Computed values

Task: estimate the r²SCAN result for Ac2CoN2 [I4/mmm].
Answer: volumetric mass density 9.40 g cm⁻³, E_hull (compound itself excluded from the hull) 39 meV per atom, energy of cohesion 5.26 eV atom⁻¹ and electronic density of states at the Fermi level N(EF) 0.33 per eV per atom